Crystal; Space group; System; Theory; Remark; Result
Al₅As₃Sb₂(010) slab; Imm2; 10.4 Å thin film; HSE06 hybrid DFT; -; ionization potential 5.5 eV
Ga₃Pb₃Ge₂SbO₁₄; P321; point defect Sc_{Pb}, 1 of 6 replaced; DFT (PBEsol); -; substitution energy -3.2 eV
In6P2As3Sb; C2; Ge substituting for P (site 1 of 2), 1 in 6; HSE06 hybrid DFT; -; "calculated widest gap near the Fermi level 0.254 eV; calculated gap between filled and empty levels 0.000 eV"
PtPdBa₂S₁₂; P-1; -; r2SCAN-L; doubtful; mean electron effective mass 1.36 electron masses
CuNi(001) slab; C2/m; 4.2 Å thin film; EAM (force field); -; surface energy 1.7 J/m²
Ir₃MnLa₂; R-3m; point defect Pt_{Ir}, 1 of 12 replaced; HSE06 hybrid DFT; -; "density of states within about 0.4 eV of the Fermi level 0.491 states/eV per atom; spin polarisation near the Fermi level 4.21 %; net spin moment of the cell 16.31 μB; largest spin moment on one atom 4.181 μB"
CaSnO3; R-3; -; HSE06 hybrid DFT; -; formation energy -2.3 eV per atom
Ge₆AsNO₈F₆; R3; -; HSE06 hybrid DFT; -; "onset of strong absorption (10 per μm) 3.640 eV; reflectance at 589 nm 10.11 %; refractive index at 589 nm 1.933; extinction coefficient at 589 nm 0.000; refractive index at 193 nm 2.474; extinction coefficient at 193 nm 1.220"